At the rev-vdW-DF2 level, the surface reaction SiBr$_2$I$_2$(a) → SiBrI$_2$(a) + Br(a) on the Si termination of HfSi(210) (unit cell axes b < c < a) (remark: this method missed its lab check; it probably has a faster way to split) shows a TS energy vs. gas-phase reactant of -3.06 eV.

At the rev-vdW-DF2 level, a single C atom bound to the Si-terminated tetragonal WSi$_2$(112) slab already carrying 4.8 F adatoms per nm² (slab area 1.24 × 10⁻¹⁴ cm² per cell) (remark: the surface itself rearranges) shows a q$_{Bader}$(ads) of -1.92 e, an adsorption-induced work function change of -0.01 eV and an ω$_{max}$ of the adsorbate (harmonic) of 818 cm⁻¹.

At the B3LYP-D4/C-PCM with 12 explicit outer waters level, [Ta(C$_6$H$_4$O$_2$)$_2$(OH)$_2$]⁻ dissolved in water (octahedral, singlet, ligand bound by 4 phenolic O; ligand, in any protonation state: catecholate) shows an average of the Ta–O(Ar) bond lengths of 2.052 angstrom, an average Ta–OH bond length of 1.929 angstrom, a hydrogen-bond number N$_{HB}$ (donor: solute, acceptor: outer waters) of 2 and a number of H-bonds accepted from outer-shell waters of 7.

At the r2SCAN+rVV10 level, the etch step (*Ge)2(*GeCl)GeCl + F(g) → (*Ge)2GeClF + *GeCl• (F• breaking the Ge-Ge dimer bond) on Ge(100)-(2×1) passivated with one Cl per dimer atom (two per dimer) (periodic surface cell, 1.28 nm² in area) shows a zero-point contribution to the reaction energy, referenced to the separated reactants and taken to the product of 0.05 eV.

According to r2SCAN with a full core hole, an O atom (neighbours Zn at 1.90 Å (which has 4 O), Zn at 2.02 Å (4 O), In at 2.11 Å (6 O), In at 2.20 Å (6 O)) in a-InGaZnO (In:Ga:Zn = 1:1:2) (defect-free, melt-quenched sample 7, broadened by 1 eV, energy scale aligned to the experimental peak of ZnO) (remark: such values missed their lab check; a learned potential made the glass) has an onset energy of the oxygen K-edge NEXAFS spectrum at the 0.25 Mb level of 532.14 eV, an O K-edge XAS centroid (528–548 eV) of 538.52 eV, an O K-edge XANES peak energy (peak 1 of 2) of 533.7 eV and an E$_{peak}$ (O K-edge XAS, 2nd of 2 peaks) of 538.2 eV.

At the HSE06 on r2SCAN geometries level, an O atom (bonded to 3 In and 1 Ga; 3.85 Å from the defect) at an O vacancy (charge 0; the missing O was bonded to 2 In and 1 Ga; nearest metals Ga at 1.4 Å, In at 2.1 Å, In at 2.5 Å, Ga at 2.9 Å and Ga at 3.3 Å) in amorphous In-Ga-O with In:Ga = 1:2 (remark: such values missed their lab check; a learned potential made the glass) shows a ¹⁷O quadrupole coupling C_Q (eQV_zz/h) of 1.56 MHz.

At the r2SCAN-D4/SMD//B3LYP-D4 level, the aqueous oxidation of the Si-Si bond of SiH3-SiH3 (a cluster model of silicon) by HO2⁻ (4 further explicit waters, etchant at 1 mol/L, multistep oxidation) (remark: this method missed its lab check) shows a Gibbs free energy of the reactant complex relative to the separated reactants at 25 °C of 21.8 kJ/mol, a ΔG$_{TS1}$ relative to the sum of the isolated reactants (Si–O bond making, T = 25 °C) of 32.3 kJ/mol, a ΔG$_{IM}$ relative to the sum of the isolated reactants (adduct intermediate, T = 25 °C) of 23.0 kJ/mol, a G(TS2) − G(separated reactants) for Si–O bond making, Si–Si and O–O bond breaking and H transfer at 25 °C of 21.0 kJ/mol and a Gibbs energy ΔG of the post-reactive complex relative to the reactants at infinite separation (25 °C) of -494.8 kJ/mol.

At the HSE06 on r2SCAN geometries level, an O atom (bonded to 2 In and 1 Zn; 1.97 Å from the defect) at interstitial H (charge +1; as a hydroxyl; nearest metals Ga at 2.4 Å, In at 2.6 Å, In at 2.7 Å, Zn at 2.8 Å and In at 3.0 Å) in a-InGaZnO (In:Ga:Zn = 3:1:1) (remark: such values missed their lab check; a learned potential made the glass; the sign means little, as η is near 1) shows a ¹⁷O quadrupole coupling C_Q (eQV_zz/h) of 4.51 MHz.

According to LC-ωPBE-D3(BJ)/SMD//B3LYP-D4, the breaking of the Ge-O bond in a cluster model of GeO$_2$, Ge(OH)$_3$-OGe(OH)$_3$, on reaction with HF$_2$⁻ in the aqueous phase (no further explicit solvent waters, etchant at 1 M, associative pathway) (remark: this method missed its lab check; with so few waters the separated reactants lie too high, so the etchant seems too reactive) has a Gibbs free energy of the reactant complex relative to the separated reactants at 25 °C of -11.2 kJ/mol, a ΔG$_{TS1}$ relative to the sum of the isolated reactants (Ge–F bond making, T = 25 °C) of 5.7 kJ/mol, a ΔG$_{IM}$ relative to the sum of the isolated reactants (adduct intermediate, T = 25 °C) of -4.8 kJ/mol and a Gibbs energy ΔG of the post-reactive complex relative to the reactants at infinite separation (25 °C) of -28.5 kJ/mol.

At the HSE06 level, substitutional Pt on the Si site near the Si(001) surface covered with Si$_3$N$_4$ (3.9 Å deep in Si, measured from interface 1) (remark: one site in one model) shows a +1/0 CTL with respect to the VBM of Si of 0.02 eV and a 0/-1 CTL with respect to the VBM of Si of 0.91 eV.

At the PBEsol level, P substituting for Ni at the (111) twin boundary in MnP-type NiSi (one solute atom per 1.14 nm²) (remark: not checked against measurements; the cut leaves faces that lie above the crystal's plain ones) shows a Rice-Wang change in cleavage work per impurity atom (negative when embrittling), impurity left in place on cleavage of -2.31 eV.

At the PBEsol on rescaled r2SCAN geometries level, migration of the argon interstitial in dititanium nitride in P4$_2$/mnm (remark: not checked against measurements; in at least one functional the barrier is too small to resolve) shows a 3D migration energy barrier E$_m$ without zero-point correction of 2.68 eV and a migration energy E$_m$ for three-dimensional diffusion including r2SCAN ZPE of 2.66 eV.

At the TASK on r2SCAN geometries level, Fd-3m Ge_(1−x)Cd_x with x = 1.56% (6.8×10²⁰ substitutional Cd atoms per cm³) (regularly spaced neutral dopants, constrained to the pristine r2SCAN cell, no SO coupling, CBM assigned to the L point) (remark: not checked against measurements; the band is ill-defined at some k-points; the mass is rough, as the band is strongly mixed) shows a band velocity renormalization v/v$_{undoped}$ at the Fermi surface (corrected for Brillouin-zone folding) of 0.92.

At the PBEsol ΔSCF on r2SCAN+rVV10 geometries level, a Mo atom (in Cl3Mo; bonded to 3 Cl, and to 4 Cu of the surface) of the adsorbed product of the step MoCl4* → MoCl3* + Cl* (earlier: MoCl5 dissociates at its bond to Cl) on pristine Cu(111) (1.14 nm⁻² coverage) (remark: not checked against measurements; the product may have lower forms; about the mean of a spin-split line; less sure for a transition metal in a compound) shows a Mo 3d5/2 core-level shift vs. Mo bonded to 6 C in gaseous molybdenum hexacarbonyl (adsorbate-free surface work function added) of -1.84 eV.

At the PBEsol level, wurtzite-structure ZnO with 4.17% cation-site occupancy by zirconium and 4.17% charge-compensating metal-site vacancies (0 GPa, Zn$_{44}$Zr$_2$O$_{48}$ quasirandom supercell, single configuration) (remark: not checked against measurements; the gap is narrow, which makes responses unsure) shows an ε$_⊥$^S (static, E ⊥ c) of 10.16 and a clamped static relative permittivity along the c axis of 11.94.

At the HSE06 level, V_As near the Al$_2$O$_3$/In$_{0.5}$Ga$_{0.5}$As(110) interface (0.6 Å into the In0.5Ga0.5As from interface 1, the upper (110) face of In0.5Ga0.5As against Al2O3, at a site bonded to 1 Al + 2 Ga + 1 In, Fermi level at the VBM of In0.5Ga0.5As, against grey As) (remark: one site in one model; not checked against measurements) shows a formation energy of the +3 charge state of 0.98 eV, a formation energy of the +2 charge state of 0.92 eV, a formation energy of the +1 charge state of 0.48 eV and a formation energy of the 0 charge state of 1.01 eV.